Simulation summary

Calculations on Br2O3 (space group P-1) with r²SCAN+rVV10 yield a density of 3.70 g/cm³, an energy above competing phases of 321 meV/atom and a cohesive energy of 2.02 eV/atom.
Calculations on MoTl2Se4 (space group Pnma) with r²SCAN yield a density of 6.15 g/cm³, an energy above competing phases of 54 meV/atom and a cohesive energy of 3.33 eV/atom.
With r²SCAN, we obtain for TaZnN2 (space group Pmma) (spin-unpolarized) a density of 8.45 g/cm³, a cohesive energy of 5.43 eV/atom and a states at Fermi level of 0.065 per eV per atom.
Calculations on AcS2 (space group P21/c) with r²SCAN yield a density of 6.28 g/cm³, an energy above competing phases of -57 meV/atom and a cohesive energy of 5.30 eV/atom.
With r²SCAN+rVV10, we obtain for SnSe7 (space group P1) a density of 5.22 g/cm³, an energy above competing phases of 32 meV/atom, a cohesive energy of 2.93 eV/atom and a states at Fermi level of 0.07 per eV per atom.
Calculations on GaFe3O6 (space group Ima2) with r²SCAN+U yield a density of 5.08 g/cm³ and an energy above competing phases of 66 meV/atom.
Calculations on TaFeO4 (space group P2/c) with r²SCAN+U+rVV10 yield a density of 7.67 g/cm³ and an energy above competing phases of -22 meV/atom.
With r²SCAN, we obtain for W2MgN4 (space group R-3m) a density of 11.06 g/cm³, an energy above competing phases of 42 meV/atom and a cohesive energy of 6.03 eV/atom.
With r²SCAN+U, we obtain for Nb2TiO5 (space group Cc) a density of 5.73 g/cm³ and an energy above competing phases of 25 meV/atom.
Calculations on VCuSi (space group P63/mmc) with r²SCAN yield a density of 6.17 g/cm³, an energy above competing phases of 121 meV/atom, a cohesive energy of 4.67 eV/atom and a states at Fermi level of 0.26 per eV per atom.
Calculations on GeSi2P4 (space group P-42m) with r²SCAN+rVV10 yield a density of 3.14 g/cm³, an energy above competing phases of 55 meV/atom, a cohesive energy of 4.08 eV/atom and a states at Fermi level of 0.01 per eV per atom.
Calculations on Na3K2B3 (space group P-4m2) with r²SCAN yield a density of 1.17 g/cm³, an energy above competing phases of 40 meV/atom, a cohesive energy of 2.95 eV/atom and a states at Fermi level of 0.39 per eV per atom.
Calculations on Bi2UO6 (space group C2/m) with r²SCAN yield a density of 9.43 g/cm³ and a cohesive energy of 5.23 eV/atom.
Calculations on WAg2Ba2Te5 (space group P1) with r²SCAN yield a density of 6.58 g/cm³, an energy above competing phases of 47 meV/atom, a cohesive energy of 3.79 eV/atom and a states at Fermi level of 0.08 per eV per atom.
Calculations on HfRu2Te6 (space group Pnnm) with r²SCAN+rVV10 yield a density of 8.42 g/cm³, an energy above competing phases of 153 meV/atom, a cohesive energy of 4.35 eV/atom and a states at Fermi level of 0.20 per eV per atom.
With r²SCAN, we obtain for TcRuSrNaO6 (space group R3) a density of 5.80 g/cm³, an energy above competing phases of 11 meV/atom and a cohesive energy of 5.17 eV/atom.
Calculations on VSbF8 (space group Imm2) with r²SCAN+rVV10 yield a density of 4.83 g/cm³, an energy above competing phases of 130 meV/atom and a cohesive energy of 4.17 eV/atom.
With r²SCAN+rVV10, we obtain for CuTi2SbO6 (space group R3) a density of 5.61 g/cm³, an energy above competing phases of 191 meV/atom and a cohesive energy of 5.69 eV/atom.
Calculations on La3NiBSe7 (space group P63) with r²SCAN yield a density of 5.92 g/cm³, an energy above competing phases of 29 meV/atom and a cohesive energy of 4.92 eV/atom.
Calculations on FeLiSe2 (space group P3m1) with r²SCAN+rVV10 yield a density of 4.03 g/cm³, an energy above competing phases of 116 meV/atom and a cohesive energy of 3.64 eV/atom.
Calculations on Nb4SbS8 (space group Pmma) with r²SCAN+rVV10 yield a density of 4.69 g/cm³, a cohesive energy of 5.35 eV/atom and a states at Fermi level of 0.251 per eV per atom.
With r²SCAN, we obtain for RuFeVGe (space group F-43m) a density of 9.06 g/cm³, an energy above competing phases of 70 meV/atom, a cohesive energy of 5.13 eV/atom and a states at Fermi level of 0.37 per eV per atom.
Calculations on ZrV2O6 (space group P21/c) with r²SCAN+U+rVV10 yield a density of 5.22 g/cm³ and an energy above competing phases of -1 meV/atom.
Calculations on K4LiSn2N3 (space group P1) with r²SCAN yield a density of 2.64 g/cm³, an energy above competing phases of 61 meV/atom, a cohesive energy of 2.82 eV/atom and a states at Fermi level of 0.13 per eV per atom.